Simulation summary

r2SCAN meta-GGA run on tetragonal Na₃PS₄ finished: average vibrational frequency of the sodium atoms = 138 cm^-1, average vibrational frequency of the phosphorus atoms = 408 cm^-1, average vibrational frequency of the sulfur atoms = 229 cm^-1
r2SCAN+U run on CaBi2FeO6 (space group R3) finished: centroid of the phonon DOS = 275 cm^-1, Debye temperature Θ_D based on the mean phonon frequency ⟨ω⟩ = 528 K, largest phonon band gap = 16 cm^-1, zero-point energy (ZPE) = 51.2 meV/atom, isochoric specific heat capacity (298 K) = 0.345 kJ/(kg K)
r2SCAN meta-GGA run on Cu₂GeMnS₄ (space group I-42m) finished: average vibrational frequency of the copper atoms = 116 cm^-1, average vibrational frequency of the manganese atoms = 157 cm^-1, average vibrational frequency of the germanium atoms = 201 cm^-1, average vibrational frequency of the sulfur atoms = 270 cm^-1
r2SCAN meta-GGA run on CaS₄Tm₂ (space group Pnma) finished: average vibrational frequency of the calcium atoms = 168 cm^-1, average vibrational frequency of the thulium atoms = 107 cm^-1, average vibrational frequency of the sulfur atoms = 236 cm^-1
r2SCAN+U run on BaF₂Fe₂O₇P₂ (space group Pmmn) finished: average vibrational frequency of the barium atoms = 96 cm^-1, average vibrational frequency of the iron atoms = 198 cm^-1, average vibrational frequency of the phosphorus atoms = 649 cm^-1, average vibrational frequency of the oxygen atoms = 526 cm^-1, average vibrational frequency of the fluorine atoms = 208 cm^-1
r2SCAN meta-GGA run on antifluorite K2O (space group Fm-3m) finished: average vibrational frequency of the potassium atoms = 133 cm^-1, average vibrational frequency of the oxygen atoms = 230 cm^-1
r2SCAN meta-GGA run on EuIr₂P₂ (space group P3₂21) finished: average vibrational frequency of the europium atoms = 95 cm^-1, average vibrational frequency of the iridium atoms = 133 cm^-1, average vibrational frequency of the phosphorus atoms = 358 cm^-1
r2SCAN+rVV10 run on ordered BaTe₀.₂₅Se₀.₇₅ (space group Pmmm) finished: average vibrational frequency of the barium atoms = 85 cm^-1, average vibrational frequency of the tellurium atoms = 92 cm^-1, average vibrational frequency of the selenium atoms = 104 cm^-1
r2SCAN meta-GGA run on AlCu₇ (space group Fm-3m) finished: average vibrational frequency of the copper atoms = 164 cm^-1, average vibrational frequency of the aluminum atoms = 281 cm^-1
r2SCAN+rVV10 run on AsP₃ (space group Pm) finished: average vibrational frequency of the arsenic atoms = 156 cm^-1, average vibrational frequency of the phosphorus atoms = 257 cm^-1
r2SCAN+rVV10 run on CH₅ClNO₃PZn (space group P2₁/c) finished: average vibrational frequency of the chlorine atoms = 154 cm^-1
r2SCAN meta-GGA run on S₄Y₂Zn (space group Pnma) finished: average vibrational frequency of the yttrium atoms = 141 cm^-1, average vibrational frequency of the zinc atoms = 144 cm^-1, average vibrational frequency of the sulfur atoms = 235 cm^-1
r2SCAN meta-GGA run on BaSi4O9 (space group P-6c2) finished: average vibrational frequency of the barium atoms = 90 cm^-1, average vibrational frequency of the silicon atoms = 578 cm^-1, average vibrational frequency of the oxygen atoms = 541 cm^-1
r2SCAN meta-GGA run on AgAlS₄Si (space group I-4) finished: average vibrational frequency of the silver atoms = 73 cm^-1, average vibrational frequency of the aluminum atoms = 326 cm^-1, average vibrational frequency of the silicon atoms = 389 cm^-1, average vibrational frequency of the sulfur atoms = 263 cm^-1
r2SCAN meta-GGA run on C₂CaO₆Sr (space group Pmc2₁) finished: average vibrational frequency of the strontium atoms = 136 cm^-1, average vibrational frequency of the calcium atoms = 211 cm^-1, average vibrational frequency of the carbon atoms = 1010 cm^-1, average vibrational frequency of the oxygen atoms = 495 cm^-1
r2SCAN+rVV10 run on ordered SrBr₁.₆Cl₀.₄ (space group P4/n) finished: average vibrational frequency of the strontium atoms = 106 cm^-1, average vibrational frequency of the bromine atoms = 96 cm^-1, average vibrational frequency of the chlorine atoms = 166 cm^-1
r2SCAN+rVV10 run on Gd₆NiTe₂ (space group P-62m) finished: average vibrational frequency of the gadolinium atoms = 89 cm^-1, average vibrational frequency of the nickel atoms = 113 cm^-1, average vibrational frequency of the tellurium atoms = 106 cm^-1
r2SCAN meta-GGA run on AlF₆Ir (space group R-3) finished: average vibrational frequency of the aluminum atoms = 452 cm^-1, average vibrational frequency of the iridium atoms = 187 cm^-1, average vibrational frequency of the fluorine atoms = 366 cm^-1
r2SCAN meta-GGA run on tetragonal OPd finished: average vibrational frequency of the palladium atoms = 196 cm^-1, average vibrational frequency of the oxygen atoms = 506 cm^-1
r2SCAN meta-GGA run on Ba2PdH4 (space group Pnma) finished: average vibrational frequency of the barium atoms = 83 cm^-1, average vibrational frequency of the palladium atoms = 92 cm^-1, average vibrational frequency of the hydrogen atoms = 752 cm^-1
r2SCAN+rVV10 run on Br₄STl₆ (space group P4/mnc) finished: average vibrational frequency of the thallium atoms = 46 cm^-1, average vibrational frequency of the sulfur atoms = 181 cm^-1, average vibrational frequency of the bromine atoms = 75 cm^-1
r2SCAN meta-GGA run on Dy₂OS₂ (space group Pnma) finished: average vibrational frequency of the dysprosium atoms = 120 cm^-1, average vibrational frequency of the oxygen atoms = 433 cm^-1, average vibrational frequency of the sulfur atoms = 233 cm^-1
r2SCAN+U run on Ni₅O₈ (space group C2/m) finished: average vibrational frequency of the nickel atoms = 313 cm^-1, average vibrational frequency of the oxygen atoms = 507 cm^-1
r2SCAN meta-GGA run on Cr₃RbS₃ (space group P6₃/m) finished: average vibrational frequency of the rubidium atoms = 66 cm^-1, average vibrational frequency of the chromium atoms = 205 cm^-1, average vibrational frequency of the sulfur atoms = 241 cm^-1
r2SCAN meta-GGA run on AgRhS₂ (space group P2₁/m) finished: average vibrational frequency of the silver atoms = 83 cm^-1, average vibrational frequency of the rhodium atoms = 205 cm^-1, average vibrational frequency of the sulfur atoms = 313 cm^-1
r2SCAN meta-GGA run on Ba2GeS3F2 (space group Pnma) finished: average vibrational frequency of the barium atoms = 99 cm^-1, average vibrational frequency of the germanium atoms = 206 cm^-1, average vibrational frequency of the sulfur atoms = 229 cm^-1, average vibrational frequency of the fluorine atoms = 220 cm^-1
r2SCAN+rVV10 run on CaSn₄Te₅ (space group Immm) finished: average vibrational frequency of the calcium atoms = 156 cm^-1, average vibrational frequency of the tin atoms = 71 cm^-1, average vibrational frequency of the tellurium atoms = 85 cm^-1
r2SCAN+U run on Mg₃MnO₄ (space group Pmmm) finished: average vibrational frequency of the magnesium atoms = 332 cm^-1, average vibrational frequency of the manganese atoms = 213 cm^-1, average vibrational frequency of the oxygen atoms = 420 cm^-1
r2SCAN+U+rVV10 run on Br₂Mn (space group P-3m1) finished: average vibrational frequency of the manganese atoms = 143 cm^-1, average vibrational frequency of the bromine atoms = 111 cm^-1
r2SCAN meta-GGA run on Mn₃Ni₂₀P₆ (space group Fm-3m) finished: average vibrational frequency of the manganese atoms = 158 cm^-1, average vibrational frequency of the nickel atoms = 192 cm^-1, average vibrational frequency of the phosphorus atoms = 376 cm^-1
r2SCAN meta-GGA run on BiWO4F (space group C2/m) finished: average vibrational frequency of the bismuth atoms = 102 cm^-1, average vibrational frequency of the tungsten atoms = 198 cm^-1, average vibrational frequency of the oxygen atoms = 422 cm^-1, average vibrational frequency of the fluorine atoms = 240 cm^-1
r2SCAN+rVV10 run on Ba3SnTeS4 (space group Cmcm) finished: average vibrational frequency of the barium atoms = 75 cm^-1, average vibrational frequency of the tin atoms = 160 cm^-1, average vibrational frequency of the tellurium atoms = 81 cm^-1, average vibrational frequency of the sulfur atoms = 197 cm^-1